DFT results

Task: estimate the HSE06 result for F in an interstitial position (F<sub>i</sub>) in cubic boron arsenide (charge state -1).
Answer: nearest-neighbor F–As distance (4 As atoms) 2.12 Å, F–As bond-stretching force constant (4 nearest As neighbours) 3.2 eV/Å², nearest-neighbor F–B distance (6 B atoms) 2.44 Å and F–B bond-stretching force constant (6 nearest B neighbours) 2.7 eV/Å²